According to r2SCAN meta-GGA, LaNiGa6 [P4/mmm] has a unscreened plasma energy of free electrons of 4.89 eV, a least unscreened plasma energy over polarisations of 3.63 eV, a lowest plasmon of 14.35 eV, a sunlight absorbed by an opaque piece of 38 %, a daylight through a 10 nm film of 18 % and a width of hyperbolic range of 0.00 eV.
At the r2SCAN meta-GGA level, Mg4PtAg2 [R-3m, No. 166] shows a unscreened plasma energy of free electrons of 5.75 eV, a least unscreened plasma energy over polarisations of 4.87 eV, a lowest plasmon of 8.44 eV, a plasmonic quality −ε1/ε2 at 633 nm of 0.89, a sunlight absorbed by an opaque piece of 28 % and a daylight through a 10 nm film of 27 %.
According to r2SCAN meta-GGA, Mn2FeSnN [P4/mmm] has a unscreened plasma energy of free electrons of 3.70 eV, a lowest plasmon of 15.17 eV, a sunlight absorbed by an opaque piece of 45 %, a daylight through a 10 nm film of 27 % and a mean interband ε2 from 800 to 2500 nm of 30.
At the r2SCAN meta-GGA level, Sr2SnGe2 [P4/mbm] shows a unscreened plasma energy of free electrons of 3.69 eV, a least unscreened plasma energy over polarisations of 2.99 eV, a lowest plasmon of 12.21 eV, a plasmonic quality −ε1/ε2 at 633 nm of 0.02, a sunlight absorbed by an opaque piece of 47 % and a daylight through a 10 nm film of 23 %.
According to r2SCAN meta-GGA, SrPd3Si [P4/nmm, No. 129] has a unscreened plasma energy of free electrons of 3.59 eV, a least unscreened plasma energy over polarisations of 3.24 eV, a lowest plasmon of 11.57 eV, a plasmonic quality −ε1/ε2 at 633 nm of 0.16, a sunlight absorbed by an opaque piece of 42 % and a daylight through a 10 nm film of 28 %.
At the r2SCAN meta-GGA level, Sr6Ag16N [Im-3m] shows a unscreened plasma energy of free electrons of 3.42 eV, a lowest plasmon of 8.29 eV, a plasmonic quality −ε1/ε2 at 633 nm of 0.99, a sunlight absorbed by an opaque piece of 30 %, a daylight through a 10 nm film of 40 % and a mean interband ε2 from 800 to 2500 nm of 38.
According to r2SCAN meta-GGA, CaMg6Zr [P-6m2, No. 187] has a unscreened plasma energy of free electrons of 3.14 eV, a least unscreened plasma energy over polarisations of 2.74 eV, a lowest plasmon of 11.52 eV, a plasmonic quality −ε1/ε2 at 633 nm of 0.29, a sunlight absorbed by an opaque piece of 36 % and a daylight through a 10 nm film of 26 %.
At the r2SCAN meta-GGA level, Sr2YIn3 [Cmmm, No. 65] shows a unscreened plasma energy of free electrons of 3.65 eV, a least unscreened plasma energy over polarisations of 3.43 eV, a lowest plasmon of 10.97 eV, a plasmonic quality −ε1/ε2 at 633 nm of 0.27, a sunlight absorbed by an opaque piece of 38 % and a daylight through a 10 nm film of 24 %.